At the r2SCAN level, interstitial H near the interface of Al2O3 on Al0.25Ga0.75N(0001) (4.6 Å into the Al0.25Ga0.75N from interface 1, the Ga face, (0001), of Al0.25Ga0.75N against Al2O3, bonded to 1 N at charge +1, bonded to 1 Al + 2 Ga at charge -1) (remark: one site in one model; a metastable level in HSE06; the H stays a proton, with its electrons on the stack's own atoms; its depth differs with its charge; the same calculation in HSE06 missed its lab check) shows a transition level above valence band of Al0.25Ga0.75N (0/-1) of 1.55 eV.

According to harmonic transition-state theory on RPBE//rev-vdW-DF2, the reaction Al(acac)* → Al* + acac* on Al-terminated θ-CuAl2(001) (acac: acetylacetonate) (remark: the surface itself rearranges; DFT didn't follow the whole path) has a log10 of the forward rate constant in s⁻¹ (200 °C) of 6.6, a log10 of the forward rate constant in s⁻¹ (300 °C) of 7.8, a log10 of the forward rate constant in s⁻¹ (400 °C) of 8.6 and a log10 of the backward rate constant in s⁻¹ (300 °C, per site at unit coverages) of 2.6.

At the transition-state theory on rev-vdW-DF2//r²SCAN+rVV10 level, the reaction O-H* + BuCHCH2 → O-(BuCHCH2·H)* (BuCHCH2 = 1-hexene) on amorphous HfO2 with 6.7 OH/nm² (1.19 nm² supercell, gas pressure 10 Pa) (remark: this method missed its lab check on sticking probabilities; one patch of a glass that a learned potential made) shows a Arrhenius activation energy of the reaction from the adsorbed state (250 °C) of 1.46 eV, a log10 of the rate constant of the reaction from the adsorbed state in s⁻¹ (250 °C) of -3.9 and a log10 of the forward rate per site in s⁻¹, ignoring the reverse reaction (250 °C) of -10.5.

At the ωB97M-V/SMD//B3LYP-D4 level, the aqueous cleavage of the Al-N bond of Al(OH)2(H2O)-NHAl(OH)2(H2O) (a cluster model of AlN) by acid hydrolysis with H3O⁺ (3 further explicit waters, etchant at 1 mol/L, hydrolysis) (remark: this method missed its lab check; includes the metal's uptake of water; the metal may hold too few waters; forms with a further bridge, which can be much lower, were left out) shows an electronic energy of the reactant complex relative to the separated reactants of -120.5 kJ/mol, an electronic energy of the transition state relative to the separated reactants (Al-N breaks) of -41.4 kJ/mol and an electronic energy of the product complex relative to the separated reactants of -140.5 kJ/mol.

According to HSE06-D3(BJ)//r²SCAN+rVV10, the etch step (*Si)3Si• + CH3F(g) → (*Si)3SiF + CH3(g) (the dangling bond taking F from CH3F) on Si(111), with one H on each top Si atom (1.15 nm² cell) (remark: its k-points omit Γ, so the gap may be too wide) has a computed gap of the thin slab with its surface states (before the step) of 1.49 eV, a highest occupied level of the slab (before the step, relative to vacuum) of -5.30 eV, a lowest unoccupied level of the slab (before the step, relative to vacuum) of -3.80 eV, a computed gap of the thin slab with its surface states (at the transition state) of 0.85 eV, a computed gap of the thin slab with its surface states (after the step, with any gaseous product gone) of 1.84 eV and a highest occupied level of the slab (after the step, with any gaseous product gone, relative to vacuum) of -5.50 eV.

According to rev-vdW-DF2//r²SCAN+rVV10, the etch step *ZrF5 + *O + HF(g) + HF(g) → *ZrF5-F + *O-H + HF(g) (HF splitting its H-F bond over ZrF5 and O, with a second HF as the proton's relay) on fluorinated monoclinic ZrO2(-111), with 18.0 F per nm² (in-plane cell area of 1.33 nm²) (remark: not checked against measurements; a higher saddle may lie on the way; other bonds change too; the barrier may be largely the molecule's release from another site; the saddle covers only a later part of the step; the surface is metastable, as it has a lower form) has an activation barrier (from the adsorbed state) of 1.70 eV and a transition-state energy (relative to the separated reactants) of 0.45 eV.

At the r2SCAN level, vacancy-compensated Er-doped Pca2₁ HfO2, Er on 6.25% of cation sites and vacancies on 1.56% of O sites ((001)-oriented film, ε = +2% (biaxial), one Hf30Er2O63 special quasirandom structure, monodomain, x1 along the long cell axis, x3 along P referenced to fluorite) (remark: not checked against measurements) shows an elastic constant C44 of 84 GPa, an elastic constant C55 of 55 GPa and an elastic constant C66 of 97 GPa.

At the HSE06 level, a Si atom (bonded to 4 O at 1.61 to 1.62 Å; 5.9 Å into the amorphous SiO2 from the interface) in a stack of Si(001)–SiO2 interface subjected to a biaxial compression of 1.5% (remark: one small model of the interface) shows an intrinsic-atomic-orbital (IAO) charge of Si (ground state) of 1.85 e.

According to r²SCAN with HSE06 band edges, a carbon-for-yttrium substitution (CY) in monoclinic YAl3N4 (Cm) (ordered alloy, elemental reference states for all atomic chemical potentials) (remark: not checked against measurements) has a formation energy with Fermi level in mid gap of 3.76 eV and a most stable charge with Fermi level in mid gap of 1 e.

According to scalar-relativistic ωB97M-V, an isolated pair of neutral Ge and Y atoms (lowest electronic state found, relative to the separate atoms) (remark: not checked against measurements) has an interaction energy (1.3 Å apart) of 43.46 eV, an interaction energy (1.4 Å apart) of 28.51 eV, an interaction energy (1.5 Å apart) of 18.55 eV, an interaction energy (1.6 Å apart) of 11.88 eV, an interaction energy (1.8 Å apart) of 4.255 eV and an interaction energy (2 Å apart) of 0.694 eV.

According to rev-vdW-DF2//r²SCAN+rVV10, the reaction In(CH3)2* → InCH3* + CH3* (decomposition of an adsorbed fragment; the group's CH3 moves to a surface Ga atom that is three or more bonds from its site, and its In atom bonds to a surface N atom that is two bonds from its site) at two bonded surface atoms (Ga-H and N-In(CH3)2) on otherwise adsorbate-free GaN(10-10) surface (surface supercell of 1.32 nm²) (remark: r2SCAN+rVV10 missed its lab check on barriers; the surface rearranged as it relaxed) has an activation barrier of 0.18 eV and a reverse barrier of 0.45 eV.

At the RPBE + a Boltzmann size-effect model level, cubic Li2IrIn (F-43m) (orientation-averaged, single crystal, diffuse surface scattering (p = 0)) (remark: not checked against measurements; its bulk resistivity comes from a calculation that missed its lab check) shows a thin-film resistivity at 295 K (5 nm thick) of 19.6 μΩ cm, a thin-film resistivity at 295 K (10 nm thick) of 14.4 μΩ cm, a thin-film resistivity at 295 K (20 nm thick) of 11.4 μΩ cm and a thin-film resistivity at 295 K (50 nm thick) of 9.66 μΩ cm.

According to ωB97X-D3(BJ), gaseous Sn(vinyl)3⁻ (singlet, anion of: trivinyltin) has a zero-point energy of 3.349 eV.

At the PBE0-D3(BJ) on r²SCAN+rVV10 geometries level, the reaction Hf-N + NH3 → Hf-NH2 + H-N of one molecule with one Hf-N bond in amorphous Hf2Si2O5N2 network (representative scissile bond of 2.38 Å, attacked Hf center bearing 4 O and 2 N, departing N bearing 2 Si and 2 Hf, angled 94°, 96° and 141° from that bond) (remark: not checked against measurements; a learned potential made the glass; the search is unsure in glasses with a metal) shows an energy of the molecule beside the bond before it reacts (relative to the free gas and the empty glass) of -0.03 eV.

According to PBE0-D3(BJ)/SMD//B3LYP-D4, hydrolysis of the Si–N bond in the SiCN cluster model Si(NH2)3-NHCH3 by H2O in aqueous solution (associative reaction in pure water with 3 more waters included explicitly) (remark: this method missed its lab check) has a Gibbs energy of the reactant complex relative to the separated reactants (25 °C) of -0.2 kJ/mol, a Gibbs energy of the first transition state relative to the separated reactants (Si-O forms, 25 °C) of 60.5 kJ/mol, a Gibbs energy of the intermediate relative to the separated reactants (adduct, 25 °C) of -15.2 kJ/mol, a Gibbs energy of the second transition state relative to the separated reactants (Si-N breaks, 25 °C) of -8.3 kJ/mol and a Gibbs energy of the product complex relative to the separated reactants (25 °C) of -62.2 kJ/mol.

At the ωB97M-V/SMD//B3LYP-D4 level, the oxidation of the Ge–Ge bond in the germanium cluster model GeH2F–GeH3 by peracetic acid in aqueous solution (stepwise oxidation mechanism, 3 additional explicit waters, etchant concentration 1 mol/L) (remark: this method missed its lab check; probably too high, as this functional overestimates saddles with a long O-O bond; ωB97M-V's barriers for Ge and SiGe are far above those from measured etch rates) shows a gas-phase electronic part of the Gibbs energy barrier at 25 °C of 103.2 kJ/mol, a continuum solvation part of the Gibbs energy barrier at 25 °C of -27.4 kJ/mol, a zero-point part of the Gibbs energy barrier at 25 °C of -2.1 kJ/mol, a thermal enthalpy part of the Gibbs energy barrier at 25 °C of -0.1 kJ/mol and an entropic (-TΔS) part of the Gibbs energy barrier at 25 °C of 53.9 kJ/mol.